DFT results

PET-MAD-S 1.6 (machine-learned potential) predicts that GeTa (I4₁/amd) (remark: doubtful: it relaxed to a cell whose proportions differ from the given one's by over 8%) has a ΔHf of -0.04 eV/atom.

r2SCAN predicts that CaOBr (C2/m) has a ΔHf of -2.27 eV/atom.

LDA predicts that CaCl₆Na₂Sn (R3) has a ΔHf of -1.90 eV/atom.

HSE06 gives Ca₃O₄Ta (P2/c) a ΔHf of -2.45 eV/atom.

r2SCAN predicts that BaCoO₆Si (P312) (remark: not the ground state) has a ΔHf of -1.96 eV/atom.

r²SCAN+SOC gives Au₃BiSbSn (Cmcm) a ΔHf of 0.00 eV/atom.

PBEsol gives Ba₂CdSb₂ (Cmc2₁) a ΔHf of -0.89 eV/atom.

HSE06 gives CuPdTi (I4mm) (remark: doubtful: it includes the strain energy of another functional's geometry) a ΔHf of -0.50 eV/atom.

PET-OMat-S (machine-learned potential) predicts that ScAlGa (I4/mmm) has a ΔHf of -0.53 eV/atom.

HSE06 gives Al₄Cu₅Hf (P4/mmm) a ΔHf of -0.18 eV/atom.

r²SCAN-L predicts that TaNbSb2 (Pmm2) (remark: doubtful: it includes the strain energy of another functional's geometry) has a ΔHf of -0.06 eV/atom.

PET-OMAD-S (machine-learned potential) gives Ba₃NPt (Pm3̄m) a ΔHf of -0.32 eV/atom.

PET-OMAD-S (machine-learned potential) predicts that Cd₅S₄Se₂Sn (P3̄m1) has a ΔHf of -0.50 eV/atom.

PET-MAD-S 1.6 (machine-learned potential) gives Al₈Ge (I4/mmm) a ΔHf of 0.07 eV/atom.

LDA predicts that PPdRu (F4̄3m) has a ΔHf of -0.52 eV/atom.

MACE-MPA-0 (machine-learned potential) gives Ca2PdZnP2 (P-6m2) a ΔHf of -0.89 eV/atom.

HSE06 predicts that AlLa₃O (Pm3̄m) (remark: doubtful: it includes the strain energy of another functional's geometry) has a ΔHf of -1.44 eV/atom.

PBEsol gives AuNaPbTe₂ (P2/c) a ΔHf of -0.40 eV/atom.

r2SCAN predicts that FH₄Li₅ (R3̄m) has a ΔHf of -1.00 eV/atom.

TPSS predicts that Al₅N₂PSb₂ (Imm2) (remark: doubtful: it includes the strain energy of another functional's geometry) has a ΔHf of -0.34 eV/atom.

LDA gives ordered Mg₀.₇₅Zn₀.₂₅ZrBi (I4mm) (remark: doubtful: it includes the strain energy of another functional's geometry) a ΔHf of -0.39 eV/atom.

rVV10 predicts that Ge3S4Se2 (P3m1) has a ΔHf of -0.21 eV/atom.

r²SCAN+SOC gives IrMoTa₂ (Fm3̄m) a ΔHf of -0.46 eV/atom.

MACE-MPA-0 (machine-learned potential) predicts that YTiIr2Al (I-4m2) has a ΔHf of -0.89 eV/atom.

HSE06 predicts that ordered In₀.₅Ga₀.₅Sb (R3m) has a ΔHf of -0.22 eV/atom.

HSE06 predicts that Hg6S2TeSe3 (P1) has a ΔHf of -0.27 eV/atom.

r2SCAN predicts that Ge₃LaOs (I4mm) has a ΔHf of -0.56 eV/atom.

r²SCAN+SOC predicts that AgAl₂Ru₃Ti₂ (I4̄m2) has a ΔHf of -0.64 eV/atom.

rSCAN predicts that CaMgAg4 (F-43m) has a ΔHf of -0.20 eV/atom.

TM gives Br₄CdCl₂IrRb (C2) a ΔHf of -1.02 eV/atom.

HSE06 predicts that AlMo₆Sn (Pm3̄) has a ΔHf of -0.09 eV/atom.

RPA@r²SCAN gives N₂YZr (P4/mmm) a ΔHf of -1.85 eV/atom.